DFT results

We ran ωB97X-D3(BJ) on gaseous Hf(OMe)4(py) (name: tetramethoxo(pyridine)hafnium) and found that its shortest Hf–O bond length (central atom to ligand) is 1.941 Å, its maximum Hf–O distance (central atom to ligand) is 1.985 Å, its internuclear separation R(Hf–N) is 2.435 Å, its smallest N–Hf–O bond angle is 80 degrees, its max. bond angle N-Hf-O is 177 degrees and its min ∠O-Hf-O is 98 degrees.